Crystal & Symmetry & System & Theory & Remark & Ionization potential [eV] & experiment \\
\hline
In3P2As & Imm2, #44 & (100) surface, 8.4 Å thick & DFT-PBEsol & - & 5.13 & - \\
ZnSiCS & R3m & (11-20) surface, 9.9 Å film & DFT-HSE06 & - & 5.48 & - \\
ordered HfSnSe1.5S2.5 & Cm, #8 & 2D form, thickness 1 layer & DFT-PBE & doubtful & 6.47 & - \\
In2AlP3 & Cc & (010) surface, 7.0 Å film & DFT-r2SCAN & - & 5.59 & - \\
ordered W0.5Mo0.5Te2 & Pmmn, #59 & 2D form, thickness 1 layer & optB88-vdW & - & 4.28 & - \\
α-cristobalite SiO2 & - & (100) surface, 10.1 Å thick & HSE06@PBE & - & 8.21 & SiO2 (amorphous): ionisation energy = 9.4 eV \\
CsLiS & P63/mmc & (11-20) surface, 6.4 Å film & HSE06@PBE & - & 4.32 & - \\
MgO & Fm-3m, #225 & (001) surface, 12.7 Å thick & DFT-PBE & - & 5.23 & MgO (Fm-3m): ionisation energy = 9.1 eV (UPS) \\
wurtzite CdS & P6_3mc, #186 & (10-10) surface, 14.6 Å thick & DFT-PBE & - & 5.95 & CdS (P63mc): ionisation energy = 7.21 eV \\
ordered BiSbSe1.5S0.5Te & Pm, #6 & 2D form, thickness 1 layer & PBE+D3(BJ) & doubtful & 5.61 & - \\
MoSSe & P-3m1, #164 & 2D form, thickness 1 layer & PBE+D3(BJ) & doubtful & 6.01 & - \\
CsCuO & Cmcm & (100) surface, 5.9 Å film & DFT-PBEsol & - & 1.94 & - \\
ZrSn3Se8 & P-3m1, #164 & 2D form, 2-layer & revTPSS & - & 6.15 & - \\
InGa2Sb3 & I-4m2, #119 & (100) surface, 8.9 Å thick & PBEsol+D3(BJ) & - & 4.44 & - \\
CdZnSSe & Pmc21 & (010) surface, 14.1 Å film & HSE06@PBE & - & 6.28 & - \\
diamond cubic Si & Fd-3m, #227 & (001) surface, 8.2 Å slab, dangling bonds saturated with H & DFT-r2SCAN & - & 5.31 & - \\
InGaN2 & R3m & (11-20) surface, 8.5 Å film & HSE06@PBE & - & 6.06 & - \\
ScGaN2 & P3m1 & (11-20) surface, 5.1 Å film & DFT (LDA) & - & 4.72 & - \\
ordered Hf0.5Zr0.5S2 & P2/m, #10 & 2D form, thickness 1 layer & SCAN & - & 6.71 & - \\
ordered CdSe0.8Te0.2 & I-4m2, #119 & (100) surface, 6.7 Å thick & revPBE & - & 5.32 & - \\
BiAuO3 & Ama2 & (010) surface, 19.8 Å film & DFT-PBEsol & - & 5.44 & - \\
Pt3S2Se4 & C2/m & sheet, 2 layers & rev-vdW-DF2 & - & 5.36 & - \\
Ta2S5 & C2/m, #12 & 2D form, thickness 1 layer & PBE+D3(BJ) & - & 5.88 & - \\
HfSSe & P3m1, #156 & 2D form, 3-layer & PBE+D3(BJ) & - & 5.67 & - \\
2H-GaS & - & 2D form, 2-layer & r²SCAN+D3(BJ) & - & 6.16 & GaS (P63/mmc): ionisation energy = 6.5 eV \\
rutile HfO2 & - & (100) surface, 12.1 Å thick & HSE06@PBE & - & 8.94 & - \\
beta-AlGaO3 & C2/m, #12 & (100) surface, 11.8 Å thick & DFT (LDA) & - & 7.20 & - \\
Li4NH & - & (001)-cut slab, ≈10-Å-thick layer & DFT-r2SCAN & - & 2.42 & - \\
ordered Si0.5Sn0.5 & Pmm2, #25 & (100) surface, 14.9 Å slab, dangling bonds saturated with H & DFT-PBE & - & 4.47 & - \\
BN & - & germanium atom occupying a nitrogen lattice site in a sheet, 1 out of 16 & SCAN & - & 5.41 & - \\
ordered CuIn0.5Al0.5O2 & P-3m1, #164 & (10-10) surface, 8.0 Å thick & DFT-r2SCAN & - & 4.82 & - \\
ordered Hg0.25Mg0.75S0.5Se0.5 & P3m1, #156 & (11-20) surface, 4.1 Å thick & HSE06@PBE & - & 6.70 & - \\